CaZn3O4 [I-42m], uniaxial strain ε = +0.5% along [100] by r²SCAN -> hole mass (harmonic mean over directions) 1.151 m_e
Ta3VO10 [Pm], +1% (001) biaxial strain by GLLB-SC (remark: doubtful) -> hole mass (harmonic mean over directions) 3.711 m_e
SnGe2O6 [C2] by GGA-PBE (remark: doubtful) -> hole mass (harmonic mean over directions) 5.135 m_e
Li4SrSe2I2 [P4/mmm], -2% uniaxial strain along [110] by GGA-PBEsol -> hole mass (harmonic mean over directions) 0.659 m_e, energy relative to the unstrained cell 1.561 meV/atom, uniaxial stress, positive in tension -0.920 GPa
InGa3Se2S2 [P3m1], +1% biaxial strain in the (0001) plane by PBE+D3(BJ) -> hole mass (harmonic mean over directions) 0.245 m_e, energy relative to the unstrained cell 1.488 meV/atom, mean in-plane stress, positive in tension 1.053 GPa
CdZnS2 [P-4m2], ε = +2% along [110], all other strain components zero by LDA -> hole mass (harmonic mean over directions) 0.295 m_e, energy relative to the unstrained cell 2.084 meV/atom, uniaxial stress, positive in tension 1.836 GPa
GaB5N4P2 [Amm2], at 4.5 GPa by PBE+D3(BJ) (remark: doubtful) -> hole mass (harmonic mean over directions) 0.376 m_e
LiCuCl2 [R-3m], 12 GPa by r2SCAN+D3(BJ) -> hole mass (harmonic mean over directions) 1.314 m_e
SbBO3 [P21/m] by GGA-PBE -> hole mass (harmonic mean over directions) 2.096 m_e
HfSnSi2O8 [I-4m2] by LDA -> hole mass (harmonic mean over directions) 2.291 m_e
GeSi13 [R3] by r²SCAN -> hole mass (harmonic mean over directions) 0.213 m_e, shear modulus (Hill average) 67.93 GPa, Young's modulus (Hill average) 164.7 GPa, elastic constant C11 193.5 GPa, elastic constant C12 50.94 GPa
Hf3Ti2O10 [I4/mmm], using the Hf3Zr2O10 cell parameters by r²SCAN (remark: doubtful) -> hole mass (harmonic mean over directions) 0.666 m_e